Computed values

crystal; symmetry; case; functional; net spin on the atom (in its Voronoi cell) [electrons]; net s spin on the atom (in its PAW sphere) [electrons]; net d spin on the atom (in its PAW sphere) [electrons]
diamond cubic Si; Fd-3m; Zn on Si's site next to interstitial Fe, charge 0, spin 2, about Cs symmetry, nucleus: Si with 4 Si at 2.36 to 2.40 Å and 1 Fe at 2.91 Å, 2.91 Å from the atom with the most spin, mean of 2 alike; HSE06; 0.003; 0.003; 0.001